First-principles data

DD-RSH-CAM predicts that substitutional As on the O site (As<sub>O</sub>) in tetragonal ZrO<sub>2</sub> (P4<sub>2</sub>/nmc, No. 137) (remark: an unsure finite-size correction; this method missed its lab check) has a transition level above valence band (+7/+1) of 3.97 eV and a transition level below conduction band (+7/+1) of 2.69 eV.
DD-r²SCAN gives a Fe interstitial (Fe<sub>i</sub>) in diamond cubic Si (Fd-3m, No. 227) (N↑ − N↓ equivalent to 3 μB at q = +1 and 2 μB at q = 0) (remark: this level is far from its measurements) a transition level above valence band (+1/0) of 0.51 eV and a transition level below conduction band (+1/0) of 0.64 eV. In the lab, Si (Fd-3m) shows a defect level above the valence band of 0.375 eV (for Fe, donor, interstitial Fe, EPR and Hall effect) and a defect level below the conduction band of 0.78873 eV (single crystal, for Fe, donor, neutral interstitial Fe, 0/+, lowest of three series (Fe+ core in ground level), transmission and photothermal ionization).
r²SCAN+rVV10 predicts that Re_W point defect in suspended monolayer 2H-WTe<sub>2</sub> (remark: such values missed their lab check) has a transition level above valence band (+1/0) of 0.61 eV, a transition level below conduction band (+1/0) of 0.57 eV, a transition level relative to the vacuum level (+1/0) of -4.27 eV, a transition level above valence band (0/-1) of 1.21 eV, a transition level below conduction band (0/-1) of -0.03 eV and a transition level relative to the vacuum level (0/-1) of -3.67 eV.
DD-PBE0 on r²SCAN geometries predicts that an interstitial Pb atom in amorphous hydrogenated silicon carbonitride, a-SiCN:H, containing 39 at.% H (averaged over the lowest-energy site in each cell) (remark: not checked against measurements; the glass is a bond-switching model) has a transition level above valence band (+2/0) of 2.09 eV.
HSE06 gives substitutional Ir on the Ta site (Ir<sub>Ta</sub>) in B-Ta<sub>2</sub>O<sub>5</sub> (C2/c, No. 15) (remark: spin-orbit coupling matters here, and is left out; less sure for a partly filled d or f shell; the host's gap is unsure) a transition level above valence band (+1/0) of 1.64 eV, a transition level below conduction band (+1/0) of 3.12 eV, a transition level above valence band (0/-1) of 2.24 eV, a transition level below conduction band (0/-1) of 2.52 eV, a transition level above valence band (-1/-2) of 2.73 eV and a transition level below conduction band (-1/-2) of 2.03 eV.
rev-vdW-DF2 gives an extra Mo atom at an in-layer interstitial site of free-standing ML 2H-MoS<sub>2</sub> at 2% tensile biaxial strain (remark: such values missed their lab check) a transition level above valence band (+1/0) of 0.08 eV, a transition level below conduction band (+1/0) of 1.23 eV, a transition level relative to the vacuum level (+1/0) of -5.98 eV, a transition level above valence band (0/-1) of 1.69 eV, a transition level below conduction band (0/-1) of -0.38 eV and a transition level relative to the vacuum level (0/-1) of -4.37 eV.
HSE06 + a hydrogenic model with r²SCAN's band mass predicts that substitutional Ge on the Te site (Ge<sub>Te</sub>) in rhombohedral Sb<sub>2</sub>Te<sub>3</sub> (R-3m, No. 166) (6c Wyckoff site, 3 Sb neighbors, mean distance 3.00 Å) (remark: an unsure finite-size correction; spin-orbit coupling matters here, and is left out; this method missed its lab check) has a transition level above valence band (0/-1) of 0.00 eV, a transition level below conduction band (0/-1) of 0.43 eV, a transition level above valence band (-1/-2) of 0.00 eV and a transition level below conduction band (-1/-2) of 0.43 eV.
HSE06 predicts that an Ag interstitial (Ag<sub>i</sub>) in bixbyite In<sub>2</sub>O<sub>3</sub> (remark: a lower state may be missing; less sure for a partly filled d or f shell; the host's gap may be too narrow; this method missed its lab check) has a transition level above valence band (+2/+1) of 0.60 eV and a transition level below conduction band (+2/+1) of 2.00 eV.
dielectric-dependent range-separated hybrid r²SCAN gives Ge_Sn defect in a free-standing 1T-SnSe<sub>2</sub> monolayer (remark: such values missed their lab check) a transition level above valence band (+2/0) of 0.49 eV, a transition level below conduction band (+2/0) of 1.87 eV and a transition level relative to the vacuum level (+2/0) of -6.55 eV.
r²SCAN+rVV10 + SOC predicts that Ge on In's site beside a vacancy of Se in free-standing monolayer InSe (remark: such values missed their lab check) has a transition level above valence band (+2/+1) of -0.72 eV, a transition level below conduction band (+2/+1) of 2.77 eV, a transition level relative to the vacuum level (+2/+1) of -6.96 eV, a transition level above valence band (+1/0) of 0.75 eV, a transition level below conduction band (+1/0) of 1.30 eV and a transition level relative to the vacuum level (+1/0) of -5.49 eV.
r²SCAN+rVV10 predicts that Al on Mo's site in free-standing monolayer 2H-MoTe2 (remark: such values missed their lab check) has a transition level above valence band (+1/0) of -0.16 eV, a transition level below conduction band (+1/0) of 1.33 eV, a transition level relative to the vacuum level (+1/0) of -5.23 eV, a transition level above valence band (0/-1) of 0.70 eV, a transition level below conduction band (0/-1) of 0.47 eV and a transition level relative to the vacuum level (0/-1) of -4.37 eV.
rev-vdW-DF2 predicts that Cd_W point defect in suspended monolayer 2H-WSe<sub>2</sub> (remark: such values missed their lab check) has a transition level above valence band (-1/-2) of 1.83 eV, a transition level below conduction band (-1/-2) of -0.23 eV and a transition level relative to the vacuum level (-1/-2) of -3.48 eV.
G₀W₀@r²SCAN + r²SCAN relaxation energies gives interstitial Pd in beta-Ga2O3 (C2/m) (remark: a lower state may be missing; less sure for a partly filled d or f shell; an unsure finite-size correction; the host's gap may be too narrow; not converged with the cell's size; not checked against measurements) a transition level above valence band (+4/+2) of 1.21 eV.
r²SCAN with HSE06 band edges gives substitutional Y on the C site (Y<sub>C</sub>) in 3C-SiC (remark: an unsure finite-size correction; less sure for a partly filled d or f shell; this method missed its lab check) a transition level above valence band (+4/+3) of 0.36 eV, a transition level below conduction band (+4/+3) of 1.86 eV, a transition level above valence band (+3/+2) of 1.10 eV and a transition level below conduction band (+3/+2) of 1.13 eV.
HISS gives substitutional Ir on the Hf site (Ir<sub>Hf</sub>) in monoclinic HfO<sub>2</sub> (P2<sub>1</sub>/c, No. 14) (N↑ − N↓ equivalent to 0 μB at q = +1 and 1 μB at q = 0) (remark: the spin is unsure; this method missed its lab check) a transition level above valence band (+1/0) of 1.94 eV and a transition level below conduction band (+1/0) of 4.64 eV.
HSE06 gives the vacancy–H complex (V<sub>Ge</sub>–H<sub>i</sub>) in diamond-cubic Ge (Fd-3m, No. 227) (N↑ − N↓ equivalent to 0 μB at q = -1 and 1 μB at q = -2) (remark: the spin is unsure) a transition level above valence band (-1/-2) of 0.40 eV and a transition level below conduction band (-1/-2) of 0.39 eV.
HSE06 gives substitutional Ti on the Si site (Ti<sub>Si</sub>) in β-Si<sub>3</sub>N<sub>4</sub> (ground-state configuration in each charge state) (remark: not checked against measurements) a transition level above valence band (-1/-2) of 5.40 eV, a pressure coefficient of the transition level's height above the valence band (-1/-2) of 12 meV/GPa and a pressure coefficient of the transition level's depth below the conduction band (-1/-2) of 2 meV/GPa.
HISS predicts that substitutional Rh on the Si site (Rh<sub>Si</sub>) in zincblende Si<sub>0.5</sub>Ge<sub>0.5</sub> (alloy with ordered site occupancy, spin-only moment 1 μ_B at charge state 0, 0 μ_B at charge state -1) (remark: the same atoms are lower as another defect; this method missed its lab check) has a transition level above valence band (0/-1) of 0.93 eV and a transition level below conduction band (0/-1) of 0.42 eV.
HSE06 gives substitutional Er on the Zr site (Er<sub>Zr</sub>) in zircon-type ZrSiO<sub>4</sub> (remark: a lower state may be missing; the host's gap may be too narrow; not checked against measurements; 4f levels left out) a transition level above valence band (+1/-1) of 0.40 eV and a transition level below conduction band (+1/-1) of 6.05 eV.
DD-RSH-CAM predicts that interstitial As in cubic Sc2O3 (Ia-3) (remark: a lower state may be missing; the host's gap may be too wide; this method missed its lab check) has a transition level above valence band (+3/+1) of 3.79 eV and a transition level below conduction band (+3/+1) of 3.49 eV.
r²SCAN+rVV10 + SOC gives a single Pt adatom on a suspended As monolayer with the buckled hexagonal structure (remark: the same atoms are lower as another defect; such values missed their lab check) a transition level above valence band (0/-1) of 1.38 eV, a transition level below conduction band (0/-1) of 0.42 eV and a transition level relative to the vacuum level (0/-1) of -4.17 eV.
HSE06 gives nitrogen interstitial embedded in the layer of an unsupported 2H-WS<sub>2</sub> monolayer (remark: the same atoms are lower as another defect; such values missed their lab check) a transition level above valence band (0/-1) of 1.71 eV, a transition level below conduction band (0/-1) of 0.66 eV and a transition level relative to the vacuum level (0/-1) of -4.41 eV.
HSE06 gives substitutional N on the Sb site (N<sub>Sb</sub>) in cubic GaSb (remark: an unsure finite-size correction; spin-orbit coupling matters here, and is left out; a lower state may be missing; a less sure level) a transition level above valence band (0/-1) of 0.71 eV and a transition level below conduction band (0/-1) of 0.17 eV.
r²SCAN with HSE06 band edges gives substitutional Ge on the Y site (Ge<sub>Y</sub>) in bixbyite Y<sub>2</sub>O<sub>3</sub> (site 8a, first coordination shell 6 × O, average site–O distance 2.28 Å) (remark: the host's gap may be too narrow; this method missed its lab check) a transition level above valence band (+1/-1) of 3.62 eV and a transition level below conduction band (+1/-1) of 2.04 eV.